Simulation summary

| Formula | Space group | Theory | Cohesive energy by the RPA [eV per atom] | Formation energy by the RPA [eV per atom] |
|---|---|---|---|---|
| SrZn2N2 | #164 | the RPA on formation and cohesion (on PBEsol's orbitals) | 3.04 | -0.39 |
| ScZn3 | #194 | the RPA on formation and cohesion (on PBEsol's orbitals) | 2.03 | -0.31 |